TlY(CO3)2 (R-3); r²SCAN; high-frequency dielectric constant ε_∞ (r2SCAN): 3.05
Y2Al2O5Cl2 (I4/mmm); r²SCAN+D4; E_form: -3.3 eV atom⁻¹